An isolated sheet of O3 S1 Sn4 was studied in PBEsol (remark: doubtful), where its ionization energy equals 5.22 eV.

Within PBEsol, Co1 Si1 Ti1 (101̄0) [P6̄2m, hexagonal] (d_slab = 20.6 Å) is found to have a work function of 3.97 eV.

Within r2SCAN, Ag1 Al1 Cu1 (100) [I4mm, tetragonal] (d_slab = 11.0 Å) (remark: doubtful) is found to have a density of states within about 0.2 eV of the Fermi level of 0.277 states/eV per atom.

The (11-20) surface of CuPt-ordered InGaAs2 [R3m] (10.6 Å film) was studied in HSEsol, where its ionization energy equals 5.29 eV.

Within PBEsol, a (110) slab of LiI (lithium iodide) [Fm3̄m, cubic] (d_slab = 10.5 Å) is found to have an electron affinity of 2.10 eV. In the lab, LiI (Fm-3m) shows an electron affinity of 1.4 eV.

Within r2SCAN, Zn incorporated on the Al sublattice in Al4 Cu1 Ir1 [I422, tetragonal] (1-in-16 replacement) is found to have a substitution energy of 0.57 eV.

The neutral In vacancy (7-fold site) in In7 Pt3 [Im3̄m, cubic] (40-atom host supercell) was studied in PBEsol, where its mean outward shift of the defect site's first shell of neighbours equals -0.090 Å and its largest shift of a host atom equals 0.364 Å.

Within RPBE, cubic GeTe [Fm-3m] (remark: doubtful: the gap is so narrow that the bands may be crossed or inverted) is found to have a calculated band gap of 0.04 eV. As measured, GeTe (R3m) has an optical gap of 0.8 eV (crystalline, approximate absorption edge, probably Burstein-shifted above the true gap).

The neutral P vacancy in BPS₄ (boron thiophosphate) [I222, orthorhombic] (+2.4% biaxial strain in the (001) plane, 36-atom supercell) was studied in LDA, where its net spin moment of the cell equals 1 μB and its largest spin moment on one atom equals 0.243 μB.

Within PBE, O2-type lithium cobalt oxide (112̄0) (d_slab = 7.0 Å) (remark: doubtful: it includes the strain energy of another functional's geometry) is found to have a surface energy of 2.06 J/m².

Within MACE-MPA-0 (machine-learned potential), Al4 Cu1 Ru1 (112̄0) [R3̄m, rhombohedral] (d_slab = 6.1 Å) is found to have a surface energy of 1.15 J/m².

Within r2SCAN, B2 iron monoaluminide is found to have a magnetic moment of 0.95 μB per atom.

A neutral Al vacancy (next to 8 Al and 3 Ni) in Ni2Al5 [P63/mmc] (28-atom cell) was studied in PBE, where its density of states within about 0.4 eV of the Fermi level equals 0.334 states/eV per atom.

Within PET-OMAD-S (machine-learned potential), Al2 B1 P3 (100) [I4̄m2, tetragonal] (d_slab = 5.4 Å) is found to have a surface energy of 1.11 J/m².

Mg2 O3 Zn1 (010) [Immm, orthorhombic] (d_slab = 4.3 Å) was studied in SevenNet-0 (machine-learned potential), where its surface energy equals 0.82 J/m².

A sheet of ScSbSe2Te [R3m] (1 layer) was studied in r2SCAN (remark: doubtful), where its ionization energy equals 5.91 eV.

An isolated sheet of Nb1 S1 Se1 [P3̄m1, trigonal] (3-layer slab) was studied in LDA, where its density of states within about 0.2 eV of the Fermi level equals 0.886 states/eV per atom.

Al1 In1 O3 (101̄0) [P6₃/mmc, hexagonal] (d_slab = 5.7 Å) was studied in r2SCAN, where its ionization energy equals 6.21 eV.

An isolated sheet of Pt1 S2 Se2 Sn1 was studied in LDA, where its ionization energy equals 5.65 eV.

Within PBE, Al1 As1 In1 Sb1 [Pmn2₁, orthorhombic] is found to have a volume of 29.4 Å³ per atom.

The (110) surface of AgCuAl2 [Pmmm] (8.2 Å film) was studied in LDA, where its calculated band gap equals 0.00 eV.

Within PBEsol, B19 Mg₀.₅Cd₀.₅ is found to have a density of states within about 0.2 eV of the Fermi level of 0.345 states/eV per atom.

Within rSCAN, a neutral interstitial H atom in B3 magnesium oxide (32-atom host supercell) is found to have a calculated widest gap near the Fermi level of 4.116 eV and a calculated gap between filled and empty levels of 0.000 eV. Experimentally, undoped MgO (Fm-3m) has a band gap of 8.0 eV (probably optical gap).

AlB2-type ZrB2 [P6/mmm] was studied in WC, where its density of states within about 0.2 eV of the Fermi level equals 0.100 states/eV per atom.

Within LDA, a neutral Te vacancy in Ga2TeSe [P63mc] (32-atom cell) is found to have a calculated gap between filled and empty levels of 0.121 eV.

Within LDA, Cu2 In1 O4 Sc1 [C2/m, monoclinic] is found to have a lowest optical phonon at the zone centre (negative if imaginary) of 68.48 cm⁻¹.

An isolated sheet of Ga1 S1 Se1 Tl1 [P3m1, trigonal] (4-layer slab) was studied in PBE+D3(BJ) (remark: doubtful), where its work function equals 4.44 eV.

In substituting for Ge in Ti2Ta2Si3Ge [Pm] (1 in 4) was studied in PBE, where its density of states within about 0.4 eV of the Fermi level equals 0.629 states/eV per atom.

Within LDA, an isolated sheet of Nb1 Te4 W1 is found to have a mean distance to the nearest neighbour of 2.717 Å, a height between the outermost atoms of 3.827 Å, a lattice constant a of 3.512 Å, a lattice constant b of 6.085 Å and a mean distance from Te to its 3 nearest neighbours of 2.740 Å.

Within LDA, the (100) surface of In3P2As [I4/mmm] (7.8 Å film) is found to have a work function of 5.02 eV.

MoSi₂ (molybdenum disilicide) [Fmmm, orthorhombic] was studied in SCAN, where its calculated band gap equals 0.00 eV.

Within LDA, Ag1 Al1 Mn2 [P4/mmm, tetragonal] (remark: not the ground state) is found to have a density of states within about 0.4 eV of the Fermi level of 0.911 states/eV per atom, a spin polarisation near the Fermi level of -18.69 %, a shear modulus (Hill average) of 72.14 GPa, a Young's modulus (Hill average) of 183.4 GPa, an elastic constant C11 of 247.8 GPa and an elastic constant C12 of 33.36 GPa.